## CaPdH6 (space group R-3m, no. 166)
DFT-PBEsol results
ΔH_f: -0.3 eV per atom

## ScRuNiIn (space group F-43m, no. 216)
DFT-PBEsol results
Debye temperature Θ_D from the average sound velocity: 363.1 K

## In4Al3Sb3As4 (space group R3m, no. 160)
PET-OMat-S (machine-learned potential) results
mean atomic volume: 30 Å3/atom

## Mg4HgSTe4 (space group R3m), on the lattice of Cd4HgSTe4
PET-OMAD-S (machine-learned potential) results
remark: without LO-TO splitting
ω_max(Γ): 337 cm^-1

## Zr5Cr (space group Cmmm)
DFT-HSE06 results
mean atomic volume: 22 Å3/atom

## SrAuAs (space group P-6m2, no. 187), on the lattice of SrAuP
DFT (LDA) results
mean density of states in a window of roughly ±0.2 eV centred on E_F: 0.290 states/eV per atom
Fermi velocity averaged over the Fermi surface: 4.120 10⁵ m/s

## Al4GaN4As (space group Imm2, no. 44)
PET-MAD-S 1.6 (machine-learned potential) results
ΔH_f: -1.0 eV per atom

## In2AlSb3 (space group P3m1, no. 156)
HSE12 results
calculated lowest direct bandgap: 1.095 eV

## GaBrI2 (space group C2/m), at 3 GPa
HSE06+D3 results
calculated bandgap energy: 3.3 eV

## ZrS (space group I41md, no. 109)
BLYP results
remark: doubtful: the gap is so narrow that the bands may be crossed or inverted
calculated lowest direct bandgap: 0.115 eV

## Sc3Ni2Zn (space group P4/mmm)
DFT-r2SCAN results
lowest optical-branch frequency at the BZ center (negative for an imaginary mode): 93.56 cm^-1

## TaNbBi2 (space group Pmm2), -2% biaxial strain in the (010) plane
DFT-PBEsol results
remark: doubtful: it relaxed to a cell whose proportions differ from the given one's by over 8%; without LO-TO splitting
ω_max(Γ): 219 cm^-1

## LuCuO2 (space group P63/mmc, no. 194)
DFT-PBEsol results
calculated lowest direct bandgap: 2.421 eV

## B2 NiMn
DFT-HSE06 results
remark: without LO-TO splitting
ω_max(Γ): 256 cm^-1

## HgAl4Sb4S (space group R3m, no. 160)
DFT-PBEsol results
lowest optical-branch frequency at the BZ center (negative for an imaginary mode): 22.84 cm^-1

## Si2GeC (space group C2/m, no. 12)
DFT-r2SCAN results
mean density of states in a window of roughly ±0.4 eV centred on E_F: 0.097 states/eV per atom
highest zone-center phonon frequency of the computed cell: 739.6 cm^-1
alloy formation enthalpy from the C2/m parent compounds SiGe and SiC: 110.5 meV per atom